| Compound | Symmetry | System | Method | Remark | Result | observed |
|---|---|---|---|---|---|---|
| VO2 | I41/amd | - | PBE | - | density of states N(E) averaged over approximately EF ± 0.4 eV 0.624 states/eV per atom; spin polarization near EF 97.71 %; maximum local spin moment 1.067 μ_B; relative energy vs. the Pnma polymorph 18.66 meV atom⁻¹ | - |
| Ru4Pt2NiAl7 | P4mm | at 12 GPa | r2SCAN | - | density of states N(E) averaged over approximately EF ± 0.4 eV 0.393 states/eV per atom | - |
| MnSe2 | Pa-3 | - | r2SCAN | - | density of states N(E) averaged over approximately EF ± 0.4 eV 0.576 states/eV per atom; spin polarization near EF -12.46 %; maximum local spin moment 3.122 μ_B | MnSe2 (cubic, Pa-3): ordered moment 5 μB (for Mn, 4.2 K) |
| Fe8CoNi3 | P-3m1 | - | PBE | - | density of states N(E) averaged over approximately EF ± 0.4 eV 1.273 states/eV per atom; spin polarization near EF -14.61 %; maximum local spin moment 2.448 μ_B | - |
| NbRe3S6Se2 | P3m1 | - | r2SCAN+D3(BJ)-ATM | - | density of states N(E) averaged over approximately EF ± 0.4 eV 0.620 states/eV per atom; spin polarization near EF 32.52 % | - |
| RuCoIr2Si8 | P2/m | -1.5% uniaxial deformation along [010] | PBE | - | density of states N(E) averaged over approximately EF ± 0.4 eV 0.430 states/eV per atom; ΔE vs. the undeformed cell 0.533 meV atom⁻¹; stress along the uniaxial loading direction (positive for tension) -0.778 GPa | - |
| simple cubic Sn | - | - | r2SCAN | - | density of states N(E) averaged over approximately EF ± 0.4 eV 0.531 states/eV per atom | - |
| ordered Hf0.25Ti0.75Si2 | Amm2 | biaxially strained by -2% in the (100) plane | PBE | - | density of states N(E) averaged over approximately EF ± 0.4 eV 0.276 states/eV per atom; ΔE vs. the undeformed cell 9.954 meV atom⁻¹; average of the two in-plane principal stresses (tension taken as positive) -5.342 GPa | - |
| Th2AlH4 | I4/mcm | - | WC+SOC | - | density of states N(E) averaged over approximately EF ± 0.4 eV 0.316 states/eV per atom | - |
| Hf2VN3 | P-3m1 | +2.4% biaxial strain in (11-20), no Poisson relaxation | LAK | - | density of states N(E) averaged over approximately EF ± 0.4 eV 0.421 states/eV per atom | - |
| Co2Ni3CuAl6 | Cm | -1.5% uniaxial deformation along [001] | PBE | - | density of states N(E) averaged over approximately EF ± 0.4 eV 0.506 states/eV per atom; ΔE vs. the undeformed cell 1.837 meV atom⁻¹; stress along the uniaxial loading direction (positive for tension) -3.299 GPa | - |
| CsCuI3 | C2221 | on the lattice of CsCuBr3 | PBE+D4 | - | density of states N(E) averaged over approximately EF ± 0.4 eV 0.429 states/eV per atom | - |
| HfZrN2 | P4mm | +2% biaxial strain in the (001) plane | WC | doubtful | density of states N(E) averaged over approximately EF ± 0.4 eV 0.318 states/eV per atom | - |
| CoCuAl | Pm | at 5 GPa | PBE | - | density of states N(E) averaged over approximately EF ± 0.4 eV 0.808 states/eV per atom; spin polarization near EF -37.34 %; maximum local spin moment 0.947 μ_B | - |
| Nb3AsP2 | Cm | ordered, space group Cm, 42% unlike pairs | PBE | - | density of states N(E) averaged over approximately EF ± 0.4 eV 0.305 states/eV per atom | - |
| Mg2LaNi9 | R-3m | biaxially strained by -1% in the (0001) plane | optB88-vdW | - | density of states N(E) averaged over approximately EF ± 0.4 eV 0.982 states/eV per atom; maximum local spin moment 0.189 μ_B | - |
| Zr3Ti4N7 | C2/m | - | PBE | - | density of states N(E) averaged over approximately EF ± 0.4 eV 0.398 states/eV per atom | - |
| γ′-Fe4C | Pm-3m | spins alternating (111) planes | PBE | - | density of states N(E) averaged over approximately EF ± 0.4 eV 1.273 states/eV per atom; maximum local spin moment 3.021 μ_B; energy relative to the ferromagnetically initialized state 116.5 meV per Fe atom | - |
| Mn2CoNi | Pmmm | +2% biaxial strain in (001), no Poisson relaxation | PBEsol | - | density of states N(E) averaged over approximately EF ± 0.4 eV 1.304 states/eV per atom; maximum local spin moment 2.237 μ_B; ΔE vs. the undeformed cell 13.33 meV atom⁻¹; average of the two in-plane principal stresses (tension taken as positive) 9.641 GPa | - |
| NbW3Se8 | Imm2 | - | LDA | doubtful | density of states N(E) averaged over approximately EF ± 0.4 eV 0.269 states/eV per atom | - |
| LiFe6Ge3Si | R3m | -2.4% uniaxial strain along [0001] | PBE | - | density of states N(E) averaged over approximately EF ± 0.4 eV 0.764 states/eV per atom; spin polarization near EF -52.31 %; maximum local spin moment 1.601 μ_B; ΔE vs. the undeformed cell 4.381 meV atom⁻¹; stress along the uniaxial loading direction (positive for tension) -5.197 GPa | - |
| In3Cu5O4 | C2/m | - | r2SCAN | - | density of states N(E) averaged over approximately EF ± 0.4 eV 0.211 states/eV per atom | - |
| Ta2Pt2SSe7 | Pm | +2.25% biaxial strain in the (001) plane, other dimensions held | PBE+D3(BJ) | - | density of states N(E) averaged over approximately EF ± 0.4 eV 0.371 states/eV per atom; ΔE vs. the undeformed cell 11.00 meV atom⁻¹; average of the two in-plane principal stresses (tension taken as positive) 3.684 GPa | - |
| Cu3Au-type MnPt3 | - | ferromagnetic order | PBE | - | density of states N(E) averaged over approximately EF ± 0.4 eV 0.791 states/eV per atom; spin polarization near EF 33.98 %; maximum local spin moment 3.746 μ_B | MnPt3 (Cu3Au type, Pm-3m): ordered moment 3.6 μB (for Mn, 77 K, atomically ordered) |
| Hf3Mo3CN5 | P2/m | - | r2SCAN+rVV10 | - | density of states N(E) averaged over approximately EF ± 0.4 eV 0.370 states/eV per atom | - |
| Nb3TiO8 | C222 | - | WC | - | density of states N(E) averaged over approximately EF ± 0.4 eV 0.358 states/eV per atom | - |
| NbWV2Ge8 | Pmmm | - | PBE+rVV10L | - | density of states N(E) averaged over approximately EF ± 0.4 eV 0.394 states/eV per atom | - |
| NbSi5C6 | P3m1 | - | PBE | - | density of states N(E) averaged over approximately EF ± 0.4 eV 0.197 states/eV per atom | - |
| Magnéli phase V5O9 | - | +2.4% biaxial strain in (001), no Poisson relaxation | PBEsol | - | density of states N(E) averaged over approximately EF ± 0.4 eV 0.555 states/eV per atom; spin polarization near EF 85.50 %; maximum local spin moment 1.256 μ_B; ΔE vs. the undeformed cell 16.54 meV atom⁻¹; average of the two in-plane principal stresses (tension taken as positive) 10.79 GPa | - |
| FePtNi2 | Pmm2 | +1.5% uniaxial deformation along [100] | PW91 | - | density of states N(E) averaged over approximately EF ± 0.4 eV 0.915 states/eV per atom; spin polarization near EF -53.24 %; maximum local spin moment 3.049 μ_B | - |
| PbGeCSi | P3m1 | at 6 GPa | SCAN | - | density of states N(E) averaged over approximately EF ± 0.4 eV 0.194 states/eV per atom | - |
| Nb2CrMnP2 | Pmn21 | +3% shear, axes [100] and [010] | PBEsol | - | density of states N(E) averaged over approximately EF ± 0.4 eV 0.747 states/eV per atom; spin polarization near EF -16.22 %; maximum local spin moment 1.545 μ_B; ΔE vs. the undeformed cell 5.873 meV atom⁻¹; τ_shear 4.782 GPa | - |